formula  system  theory  d_min(N_ads-Pt_surf) [Å]
N2 on clean Pt(111)  coverage 0.94 per nm², intact  rev-vdW-DF2  1.96